Calculated properties

DFT-PBEsol predicts that In6AgSb (space group P4/mmm) (remark: without LO-TO splitting) has a highest zone-center phonon frequency of 117 cm⁻¹.

DFT-PBEsol gives Zn2BaSi (space group Cmcm) (remark: without LO-TO splitting) a highest zone-center phonon frequency of 288 cm⁻¹.

SevenNet-l3i5 (machine-learned potential) gives Al3CoMo2 (space group R-3m) (remark: without LO-TO splitting) a highest zone-center phonon frequency of 574 cm⁻¹.

DFT-PBEsol predicts that Pt3CoSr2Si4 (space group P-4m2) (remark: without LO-TO splitting) has a highest zone-center phonon frequency of 349 cm⁻¹.

PET-OMat-S (machine-learned potential) predicts that LaNi4Ag (space group F-43m) (remark: without LO-TO splitting) has a highest zone-center phonon frequency of 259 cm⁻¹.

PET-MAD-S 1.6 (machine-learned potential) gives γ-ZrH (space group P42/mmc) (+0.8% biaxial strain in the (001) plane) (remark: without LO-TO splitting) a highest zone-center phonon frequency of 1420 cm⁻¹.

PET-MAD-S 1.6 (machine-learned potential) predicts that Ge5SiC4 (space group Cm) (remark: without LO-TO splitting) has a highest zone-center phonon frequency of 1067 cm⁻¹.

DFT-r2SCAN predicts that CsGeBiBr6 (space group P312) (remark: without LO-TO splitting) has a highest zone-center phonon frequency of 173 cm⁻¹.

SevenNet-0+D3(BJ) (machine-learned potential) gives SrNa4Te2F2 (space group P4/mmm) (remark: without LO-TO splitting) a highest zone-center phonon frequency of 204 cm⁻¹.

SevenNet-0+D3(BJ) (machine-learned potential) gives Ag2NaPCl6 (space group R3) (remark: without LO-TO splitting) a highest zone-center phonon frequency of 446 cm⁻¹.

DFT-PBEsol gives In5P2AsSb2 (space group I-4m2) (remark: without LO-TO splitting) a highest zone-center phonon frequency of 293 cm⁻¹.

SevenNet-l3i5 (machine-learned potential) gives Co2CrSe4 (space group C2/m) (remark: without LO-TO splitting) a highest zone-center phonon frequency of 260 cm⁻¹.

PET-OMat-S (machine-learned potential) gives MnTlOSe (space group P4/nmm) (remark: without LO-TO splitting) a highest zone-center phonon frequency of 377 cm⁻¹.

SevenNet-l3i5 (machine-learned potential) gives Sn6CuTeSe (space group P-6) (remark: without LO-TO splitting) a highest zone-center phonon frequency of 140 cm⁻¹.

DFT-PBEsol gives Ba4AsO6 (space group R-3c) (remark: without LO-TO splitting) a highest zone-center phonon frequency of 442 cm⁻¹.

rVV10 predicts that carbon ditelluride (space group Pbcn) (at 1.5 GPa) (remark: without LO-TO splitting) has a highest zone-center phonon frequency of 1052 cm⁻¹.